ScZnAlO4 (R3m), -1.2% biaxial strain in the (0001) plane by r²SCAN => energy difference ΔE with respect to the unstrained lattice 3.248 meV atom⁻¹, average in-plane stress (tensile positive) -4.112 GPa
Ga2NP (Cm, monoclinic), +1.5% axial strain in the [001] direction by PET-OMAD-S (machine-learned potential) => energy difference ΔE with respect to the unstrained lattice 1.683 meV atom⁻¹, axial stress under uniaxial loading (tensile positive) 2.296 GPa
TiOF (R-3m, rhombohedral), (0001) plane strained biaxially by +0.5% by PET-OMat-S (machine-learned potential) => energy difference ΔE with respect to the unstrained lattice 0.123 meV atom⁻¹, average in-plane stress (tensile positive) 0.507 GPa
GaTlPAs (Pmm2, orthorhombic), +2% axial strain in the [001] direction by r²SCAN+D3(BJ) => energy difference ΔE with respect to the unstrained lattice 2.008 meV atom⁻¹, axial stress under uniaxial loading (tensile positive) 1.349 GPa
ordered AlTa0.5Nb0.5O4 (Cm, monoclinic), (001) plane strained biaxially by -0.75% by MACE-MPA-0+D3(BJ) (machine-learned potential) => energy difference ΔE with respect to the unstrained lattice 1.443 meV atom⁻¹, average in-plane stress (tensile positive) -2.594 GPa
ordered Al0.75In0.25P (P-43m, cubic), +1% (001) biaxial strain, out-of-plane dimension fixed by GFN1-xTB (tight binding) => energy difference ΔE with respect to the unstrained lattice 2.130 meV atom⁻¹, average in-plane stress (tensile positive) 1.466 GPa
ordered Cd0.5Hg0.5S0.5Te0.5 (R3m, rhombohedral), +1.5% shear deformation between [1-100] and [0001] by GGA-PBEsol => energy difference ΔE with respect to the unstrained lattice 0.238 meV atom⁻¹, shear stress component 0.171 GPa
NiPtCoFe (Pmmm, orthorhombic), +2% axial strain in the [010] direction by PET-OMat-S (machine-learned potential) => energy difference ΔE with respect to the unstrained lattice 2.148 meV atom⁻¹, axial stress under uniaxial loading (tensile positive) 2.841 GPa
Nb4HfC2N3 (R3m, rhombohedral), (0001) plane strained biaxially by -0.8% by PET-OMat-S (machine-learned potential) => energy difference ΔE with respect to the unstrained lattice 1.686 meV atom⁻¹, average in-plane stress (tensile positive) -2.870 GPa
ordered Ge0.625Si0.375 (P3m1, trigonal), -1% axial strain in the [11-20] direction by GFN1-xTB (tight binding) => energy difference ΔE with respect to the unstrained lattice 0.789 meV atom⁻¹, axial stress under uniaxial loading (tensile positive) -1.077 GPa
In6TeS2Se3, isolated sheet, biaxial strain ε∥ = +1.2% by PET-MAD-S 1.6 (machine-learned potential) => energy difference ΔE with respect to the unstrained lattice 2.129 meV atom⁻¹, mean normal membrane stress (tension positive) 0.789 N/m
PbSe (Cmcm, orthorhombic), -1.2% axial strain in the [100] direction by rev-vdW-DF2 => energy difference ΔE with respect to the unstrained lattice 0.662 meV atom⁻¹, axial stress under uniaxial loading (tensile positive) -0.594 GPa
ZnO, sheet, +1.5% biaxial strain in its plane by GGA-PBEsol => energy difference ΔE with respect to the unstrained lattice 8.532 meV atom⁻¹, mean normal membrane stress (tension positive) 2.669 N/m
ordered Ba0.5Sr0.5TiO3 (Pm, monoclinic), (100) plane strained biaxially by +0.8% by GGA-PBEsol => energy difference ΔE with respect to the unstrained lattice 0.908 meV atom⁻¹, average in-plane stress (tensile positive) 1.784 GPa
ordered W0.25Mo0.75S2 (Imm2, orthorhombic), (010) plane strained biaxially by -1% by PET-OMat-S+D3(BJ) (machine-learned potential) => energy difference ΔE with respect to the unstrained lattice 2.865 meV atom⁻¹, average in-plane stress (tensile positive) -2.689 GPa
rhombohedral GaLaO3 (R-3c, rhombohedral), +1.5% axial strain in the [0001] direction by r²SCAN+D4 => energy difference ΔE with respect to the unstrained lattice 2.313 meV atom⁻¹, axial stress under uniaxial loading (tensile positive) 4.202 GPa
Ce3ZrO8 (C2/m), +0.75% biaxial strain in the (100) plane by GGA-PBEsol => energy difference ΔE with respect to the unstrained lattice 1.098 meV atom⁻¹, average in-plane stress (tensile positive) 1.887 GPa
gamma-CuTi (P4/nmm, tetragonal), (001) plane strained biaxially by +1.5% by PET-OMAD-S (machine-learned potential) => energy difference ΔE with respect to the unstrained lattice 3.993 meV atom⁻¹, average in-plane stress (tensile positive) 3.084 GPa
Sn2Zn3Cu (Pmm2, orthorhombic), (100) plane strained biaxially by +0.5% by DFT-LDA (remark: doubtful) => energy difference ΔE with respect to the unstrained lattice 0.458 meV atom⁻¹
2H-CuScO2 (P6_3/mmc, hexagonal), (0001) plane strained biaxially by +0.8% by PET-OMat-S (machine-learned potential) => energy difference ΔE with respect to the unstrained lattice 1.185 meV atom⁻¹, average in-plane stress (tensile positive) 1.768 GPa
ordered Sn0.25Si0.25Ge0.5 (P31m, trigonal), (0001) plane strained biaxially by +1.5% by PET-OMat-S (machine-learned potential) => energy difference ΔE with respect to the unstrained lattice 4.691 meV atom⁻¹, average in-plane stress (tensile positive) 1.860 GPa
MgO, [111] axis strained by +3%, remaining dimensions unchanged by rigid-ion Morse (force field) => energy difference ΔE with respect to the unstrained lattice 8.034 meV atom⁻¹, axial stress under uniaxial loading (tensile positive) 8.882 GPa
ordered Mg0.25Zn0.75O (Cm, monoclinic), (100) plane strained biaxially by +2.4% by PW91 (remark: doubtful: it includes the strain energy of another functional's geometry) => energy difference ΔE with respect to the unstrained lattice 1.852 meV atom⁻¹
PbZnSc2 (P4/mmm, tetragonal), +3% axial strain in the [100] direction by PET-OMat-S (machine-learned potential) => energy difference ΔE with respect to the unstrained lattice 0.823 meV atom⁻¹, axial stress under uniaxial loading (tensile positive) 0.296 GPa